Calculated properties

Compound & Symmetry & System & Theory & Remark & Algebraically smallest eigenvalue of P_ij, the elastic dipole tensor, in the -2 charge state with E_F at the valence-band edge (positive if the crystal expands) [eV] & Middle of the three eigenvalues of the elastic dipole P, charge state q = -2, Fermi level pinned at the VBM, P > 0 for expansion [eV] & Most positive principal value of the elastic dipole tensor for charge state -2, Fermi level pinned at the VBM (positive for an expansive defect) [eV] \\
\hline
polar orthorhombic HfO2 & Pca21, no. 29 & magnesium–tantalum defect pair (Mg_Hf–Ta_Hf), lowest-energy structure taken separately for each charge & DFT (r2SCAN) & the supercell may bias an open shell's anisotropy; not checked against measurements & -3.0 & 3.3 & 6.5 \\